the tetragonal Ag2Cu5(101) surface in I4/mmm, tetragonal (t_film = 8.2 Å) was studied in DFT-LDA (remark: doubtful: it includes the strain energy of another functional's geometry), where its specific surface energy equals 1.74 J/m².
the orthorhombic MgHgS2(100) surface in Pna2_1, orthorhombic (t_film = 14.2 Å) was studied in GGA-PBEsol, where its specific surface energy equals 0.39 J/m².
Within HSE06 hybrid DFT, the rhombohedral CaZnSbH(11-20) surface in R3m, rhombohedral (t_film = 8.6 Å) is found to have a specific surface energy of 0.49 J/m².
Within DFT-LDA, the tetragonal Na2CdTiO4(100) surface in I-4, tetragonal (t_film = 5.1 Å) (remark: doubtful: it includes the strain energy of another functional's geometry) is found to have a specific surface energy of 0.81 J/m².
the rhombohedral Zr2AlC(11-20) surface in R-3m, rhombohedral (t_film = 4.9 Å) was studied in DFT-LDA (remark: doubtful: it includes the strain energy of another functional's geometry), where its specific surface energy equals 2.38 J/m².
Within r2SCAN+rVV10, the tetragonal Sc4FeCo3(100) surface in I4/mmm, tetragonal (t_film = 10.8 Å) (remark: doubtful: it includes the strain energy of another functional's geometry) is found to have a specific surface energy of 1.72 J/m².
the half-Heusler ZrIrAs(110) surface in F-43m, cubic (t_film = 4.3 Å) was studied in GGA-PBEsol, where its specific surface energy equals 1.84 J/m².
Within optB86b-vdW, the (10-11) surface of AlB2-type MgB2 in P6/mmm (8.5 Å film) (remark: doubtful: it includes the strain energy of another functional's geometry) is found to have a specific surface energy of 2.10 J/m².
the orthorhombic Ta5Ru6Cu(001) surface in Immm, orthorhombic (t_film = 6.6 Å) was studied in HSE06 hybrid DFT (remark: doubtful: it includes the strain energy of another functional's geometry), where its specific surface energy equals 2.92 J/m².
Within HSE12s, the (010) surface of In2Al2AsSb3 in P1 (11.0 Å film) (remark: doubtful: it includes the strain energy of another functional's geometry) is found to have a specific surface energy of 0.52 J/m².
Within GGA-PBEsol, the (11-20) surface of V2CS in R-3m (7.6 Å film) is found to have a specific surface energy of 2.35 J/m².
The (001) surface of Ti4VN4 in I4/m (4.2 Å film) was studied in r2SCAN+D3(BJ), where its specific surface energy equals 2.14 J/m².
the tetragonal LiAgSO4(100) surface in I-4, tetragonal (t_film = 7.6 Å) was studied in WC (remark: doubtful: it includes the strain energy of another functional's geometry), where its specific surface energy equals 0.40 J/m².
The (10-11) surface of Ti3In2 in R-3m (11.7 Å film) was studied in MACE-MPA-0 (machine-learned potential), where its specific surface energy equals 1.27 J/m².
the tetragonal RuAl3(001) surface in P4_2/mnm, tetragonal (t_film = 9.8 Å) was studied in r2SCAN meta-GGA, where its specific surface energy equals 2.15 J/m².
Within DFT-LDA, the trigonal TlCdAsBr6(11-20) surface in P312, trigonal (t_film = 10.4 Å) (remark: doubtful: it includes the strain energy of another functional's geometry) is found to have a specific surface energy of 0.29 J/m².
Within MACE-MPA-0 (machine-learned potential), the tetragonal Mn2Co(001) surface in I4_1/amd, tetragonal (t_film = 20.8 Å) (remark: not the ground state) is found to have a specific surface energy of 2.34 J/m².
Within MS-PBEl, the tetragonal WRh(110) surface in P4/mmm, tetragonal (t_film = 9.7 Å) (remark: doubtful: it includes the strain energy of another functional's geometry) is found to have a specific surface energy of 3.39 J/m².
The (11-20) surface of Ga3AlN2P2 in R3m (3.5 Å film) was studied in GGA-PBEsol, where its specific surface energy equals 0.49 J/m².
Within OFR2, the monoclinic V5Al2(100) surface in C2/m, monoclinic (t_film = 9.1 Å) (remark: doubtful: it includes the strain energy of another functional's geometry) is found to have a specific surface energy of 2.54 J/m².
Within vdW-DF-cx, the orthorhombic Nb3N(100) surface in Pnma, orthorhombic (t_film = 8.2 Å) (remark: doubtful: it includes the strain energy of another functional's geometry) is found to have a specific surface energy of 2.69 J/m².
the hexagonal BaAuO2(11-20) surface in P6_3/mmc, hexagonal (t_film = 10.5 Å) was studied in r2SCAN+D3(BJ), where its specific surface energy equals 0.53 J/m².
Within GGA-PBEsol, the (11-20) surface of LaYSeS in R3m (8.0 Å film) is found to have a specific surface energy of 1.09 J/m².
the tetragonal La3GeN(100) surface in P4/mbm, tetragonal (t_film = 10.5 Å) was studied in GGA-PBEsol, where its specific surface energy equals 0.82 J/m².
Within PET-OMat-S (machine-learned potential), the tetragonal Ti5Co4Cu(110) surface in P4/mmm, tetragonal (t_film = 6.2 Å) is found to have a specific surface energy of 1.67 J/m².
the tetragonal SrPdTe(110) surface in I4_1md, tetragonal (t_film = 14.1 Å) was studied in r2SCAN+rVV10, where its specific surface energy equals 0.71 J/m².
The (110) surface of ScHfCu in I4mm (6.7 Å film) was studied in BLYP (remark: doubtful: it includes the strain energy of another functional's geometry), where its specific surface energy equals 1.25 J/m².
the tetragonal BaRh2Ge2(101) surface in I4/mmm, tetragonal (t_film = 3.9 Å) was studied in BEEF-vdW (remark: doubtful: it includes the strain energy of another functional's geometry), where its specific surface energy equals 1.08 J/m².
Within vdW-DF2, the hexagonal Ti2PBi(11-20) surface in P6_3/mmc, hexagonal (t_film = 3.6 Å) (remark: doubtful: it includes the strain energy of another functional's geometry) is found to have a specific surface energy of 0.69 J/m².
Within GGA-PBEsol, the tetragonal Ni4AgAl5(110) surface in P4/mmm, tetragonal (t_film = 6.1 Å) is found to have a specific surface energy of 1.63 J/m².
Within HISS, the cubic V(10-10) surface in Im-3m, cubic (t_film = 11.1 Å) (remark: doubtful: it includes the strain energy of another functional's geometry) is found to have a specific surface energy of 2.74 J/m². When V (bcc, Im-3m) is measured, the mean surface energy is 2.5 J/m².
The (101) surface of CaFe2Si2 in I4/mmm (3.6 Å film) was studied in HSE12s (remark: doubtful: it includes the strain energy of another functional's geometry), where its specific surface energy equals 1.50 J/m².